Crystal & Case & Method & Remark & C_Q (e²qQ/h) of ¹⁷O [MHz] \\
\hline
amorphous phase of In-Ga-Zn-O with 3:1:1 cation stoichiometry & O atom (bonded to 2 In and 2 Zn; 2.95 Å from the defect) at an O vacancy (charge +2; the missing O was bonded to 3 In and 1 Zn; nearest metals In at 2.2 Å, In at 2.4 Å, Zn at 2.7 Å, In at 2.7 Å and Zn at 2.9 Å) & HSE06 on r2SCAN geometries & such values missed their lab check; a learned potential made the glass & 3.44 \\
amorphous oxide of Ga and Zn in the atomic ratio 2:1 & O atom (bonded to 3 Ga; 3.50 Å from the defect) at interstitial H (charge -1; as a hydroxyl; nearest metals Ga at 2.4 Å, Ga at 2.5 Å, Ga at 2.6 Å, Ga at 2.8 Å and Zn at 3.0 Å) & HSE06 on r2SCAN geometries & such values missed their lab check; a learned potential made the glass; metals trap two of the electrons; includes a lasting rearrangement of the glass & 5.37 \\